PBE0-D3(BJ)/SMD//B3LYP-D4 run on aqueous oxidation of the Si-Si bond of Si(OH)3-SiH2PH2 (a cluster model of phosphorus-doped silicon) by peracetic acid, 3 extra explicit H2O, [etchant] = 1 M, multistep oxidation pathway (remark: this method missed its lab check) finished: Δ‡G at 25 °C (greatest increase from the reactants or any preceding local minimum) = 75.0 kJ mol⁻¹, log10 k (Eyring, per bond, k in s⁻¹, 25 °C, 1 M etchant) = -0.3
ωB97M-V/SMD//B3LYP-D4 run on aqueous hydrolytic cleavage of the Si-O bond of Si(OSiH3)2F-OSiH3 (SiO2 cluster model) with acetic acid assistance, 1 M etchant, 3 more waters treated explicitly, associative channel (remark: this method missed its lab check) finished: Δ‡G at 25 °C (greatest increase from the reactants or any preceding local minimum) = 64.4 kJ mol⁻¹, log10 k (Eyring, per bond, k in s⁻¹, 25 °C, 1 M etchant) = 1.5, log_10 of the per-bond second-order Eyring rate constant (M⁻¹ s⁻¹) at 25 °C in the dilute limit = 1.5
LC-ωPBE-D3(BJ)/SMD//B3LYP-D4 run on breaking of the Si-O bond in a cluster model of SiO2, SiF3-OSiH3, on reaction with HF2⁻ in the aqueous phase, 1 M etchant, 6 more waters treated explicitly, associative channel (remark: this method missed its lab check) finished: Δ‡G at 25 °C (greatest increase from the reactants or any preceding local minimum) = 31.8 kJ mol⁻¹, log10 k (Eyring, per bond, k in s⁻¹, 25 °C, 1 M etchant) = 7.2
ωB97M-V/C-PCM//B3LYP-D4 run on the aqueous cleavage of the Si-O bond of Si(CH3)(OH)2-OSi(OH)3 (a cluster model of a low-k organosilicate) by H3PO4 with H3O⁺, 3 further explicit waters, etchant at 1 mol/L, its parts already together, associative path (remark: this method missed its lab check) finished: Δ‡G at 25 °C (greatest increase from the reactants or any preceding local minimum) = 79.8 kJ mol⁻¹, log10 of the Eyring rate constant per bond (s⁻¹) at 25 °C and 1 M preassociated etchant = -1.2
PBE0-D3(BJ)/SMD//B3LYP-D4 run on the aqueous cleavage of the B-O bond of B(OH)2-OSi(OH)3 (a cluster model of borosilicate glass) by OH⁻, 6 further explicit waters, etchant at 1 mol/L, associative path (remark: this method missed its lab check) finished: Δ‡G at 25 °C (greatest increase from the reactants or any preceding local minimum) = 41.2 kJ mol⁻¹, log10 k (Eyring, per bond, k in s⁻¹, 25 °C, 1 M etchant) = 5.6
ωB97M-V/C-PCM//B3LYP-D4 run on reaction of HCl with Y(OH)F(H2O)–OY(OH)2(H2O) (model compound for Y2O3) that cleaves the Y–O linkage in aqueous solution, explicit solvation by 3 further H2O, 1 mol/L etchant with its constituents already together, a pathway other than the lowest identified, initiated by coordination of the new group to the metal (remark: this method missed its lab check; the metal has fewer neighbors than in many solids, so may react far more easily than its film; the metal may hold too few waters; ωB97M-V's barriers on metals are below measured ones; forms with a further bridge, which can be much lower, were left out) finished: Δ‡G at 25 °C (greatest increase from the reactants or any preceding local minimum) = 94.7 kJ mol⁻¹
LC-ωPBE-D3(BJ)/SMD//B3LYP-D4 run on aqueous cleavage of the Si-O bond of Si(OH)2F-OH by HO2⁻ (keeping its O-O bond), 1 M etchant, 3 more waters treated explicitly, associative channel (remark: this method missed its lab check) finished: Δ‡G at 25 °C (greatest increase from the reactants or any preceding local minimum) = 57.5 kJ mol⁻¹, log10 k (Eyring, per bond, k in s⁻¹, 25 °C, 1 M etchant) = 2.7
ωB97M-V/C-PCM//B3LYP-D4 run on Si–H bond of SiH2(NH2)–H, a polysilazane or hydrogen-rich nitride cluster model, cleaved by HF2⁻ in water, 1 M etchant, 3 more waters treated explicitly, associative channel (remark: this method missed its lab check; probably overstates the barrier, as another protonated group would leave first) finished: Δ‡G at 25 °C (greatest increase from the reactants or any preceding local minimum) = 63.7 kJ mol⁻¹, log10 k (Eyring, per bond, k in s⁻¹, 25 °C, 1 M etchant) = 1.6
PBE0-D3(BJ)/SMD//B3LYP-D4 run on cleavage of the Si–O bond in the cluster model Si(NH2)(OH)2–OSiH3 of silicon oxynitride by two HF in water, 3 extra explicit H2O, [preassociated etchant] = 1 M, associative mechanism (remark: this method missed its lab check; probably overstates the barrier, as another protonated group would leave first) finished: Δ‡G at 25 °C (greatest increase from the reactants or any preceding local minimum) = 49.0 kJ mol⁻¹, log10 of the Eyring rate constant per bond (s⁻¹) at 25 °C and 1 M preassociated etchant = 4.2
ωB97M-V/SMD//B3LYP-D4 run on Si–O bond cleavage in SiF3-OGa(OH)2(H2O) (gallium silicate cluster model) by HF in aqueous solution, 3 additional explicit waters, etchant concentration 1 mol/L, associative mechanism, alternative to the lowest-energy path located (remark: this method missed its lab check; the metal has fewer neighbors than in many solids, so may react far more easily than its film; the metal may hold too few waters; forms with a further bridge, which can be much lower, were left out) finished: Δ‡G at 25 °C (greatest increase from the reactants or any preceding local minimum) = 37.8 kJ mol⁻¹
PBE0-D3(BJ)/SMD//B3LYP-D4 run on breaking of the In-As bond in a cluster model of InAs, In(OH)2(H2O)-AsH2, on reaction with OH⁻ in the aqueous phase, 1 further explicit water, etchant at 1 mol/L, an alternative to the lowest path found, hydrolysis (remark: this method missed its lab check; the metal has fewer neighbors than in many solids, so may react far more easily than its film; the metal may hold too few waters; with so few waters the barrier may be far off; ωB97M-V's barriers on metals are below measured ones) finished: Δ‡G at 25 °C (greatest increase from the reactants or any preceding local minimum) = 109.7 kJ mol⁻¹
LC-ωPBE-D3(BJ)/SMD//B3LYP-D4 run on reaction in which the F⁻ anion splits the Si–O bond of Si(OH)3–OGa(OH)2(H2O) (a cluster model of gallium silicate) in water, 1 M etchant, 3 more waters treated explicitly, associative channel (remark: this method missed its lab check; a lower path may exist; the metal has fewer neighbors than in many solids, so may react far more easily than its film; the metal may hold too few waters; forms with a further bridge, which can be much lower, were left out) finished: Δ‡G at 25 °C (greatest increase from the reactants or any preceding local minimum) = 65.3 kJ mol⁻¹, log10 k (Eyring, per bond, k in s⁻¹, 25 °C, 1 M etchant) = 1.3